First-principles data

According to mBEEF, a (10-10)-oriented film of Sc$_3$Ir$_2$In$_3$ (about 13 Å thick (on the ordered crystal's own axes), with Hf for the outermost Sc) has a workfunction of 3.97 eV. According to mBEEF, Ba$_2$Au$_4$ZnGe$_3$ (P-4m2, no. 115) (remark: doubtful: it includes the strain energy of another functional's geometry) has a formation energy from the elements of -0.64 eV atom⁻¹. According to r²SCAN, a Co-on-Zn substitution in lithium niobate-type zinc metagermanate (1 in 8) has an a of 5.018 Å, a unit-cell edge length c of 13.05 Å, an average nearest-neighbor distance at the 3-coordinate dopant site of 2.003 Å and a change in cell volume per atom of 0.080 %. According to GGA-PBEsol, the (0001) facet of Pu$_2$O$_3$ (plutonium sesquioxide) (P-3m1, no. 164) (11.7 Å film) has a net spin moment of 2.00 μB/atom. At the GGA-PBEsol level, a neutral In vacancy (site 2 of 2) in In$_3$GaSb$_4$ (C2, no. 5) (24-atom cell, from the pure elements) shows a defect formation energy of 0.83 eV. According to GGA-PBEsol, the BaTeI (0 1 0) surface (Immm, no. 71) (6.5 Å film) has a calculated min. direct gap of 1.912 eV. At the GGA-PBEsol level, a Zn-on-Cu substitution in YCuF$_6$ (R-3, no. 148) (1 in 4) (remark: doubtful: the moment doesn't fit the electron count, so bands are partly filled on this k-mesh) shows a calculated max. energy gap near E$_F$ of 5.478 eV and a calculated energy gap between occupied and unoccupied states of 0.000 eV. According to MS-PBEl, a Ge-on-Nb substitution in cubic perovskite BaNbO$_3$ (Pm-3m, no. 221) (1 in 8) (remark: doubtful) has a D(E) averaged from about 0.4 eV below to about 0.4 eV above E$_F$ of 0.266 states/eV per atom. According to HSE, the (101) surface of WGe2 (I4/mmm) (9.2 Å film) has a D(E) averaged from about 0.2 eV below to about 0.2 eV above E$_F$ of 0.307 states/eV per atom. At the GGA-PBEsol level, the Hf$_2$Nb$_2$CN$_3$ (1 1 0) surface (P2/m, no. 10) (10.7 Å film) shows a workfunction of 3.65 eV. At the TPSS level, Sr$_3$Mg$_2$As$_4$ (C2/m, no. 12) (remark: doubtful: it includes the strain energy of another functional's geometry) shows a formation energy from the elements of -1.06 eV atom⁻¹. According to rMS-RPBEl, the TaIrRh (10-10) surface (P6$_3$/mmc, no. 194) (11.4 Å film) (remark: doubtful: it includes the strain energy of another functional's geometry) has a surface energy per unit area of 2.47 J/m^2. At the r²SCAN level, a neutral Nb vacancy in Nb3Au (Pm-3n) (32-atom cell) (remark: doubtful: the average over energy may be far from the value at the Fermi level itself, and can even change the other way) shows a D(E) averaged from about 0.4 eV below to about 0.4 eV above E$_F$ of 1.025 states/eV per atom. According to HISS, the MgLaRhSi$_2$ (1 0 0) surface (I-4m2, no. 119) (4.1 Å film) has a workfunction of 2.93 eV. According to r²SCAN, the Hf$_3$PdNi$_2$Al$_3$ (10-10) surface (P-62m, no. 189) (6.0 Å film) has a workfunction of 4.04 eV. At the r²SCAN level, the Ag$_2$Te$_2$Se (1 0 0) surface (C2/m, no. 12) (10.4 Å film) shows a surface energy per unit area of 0.39 J/m^2.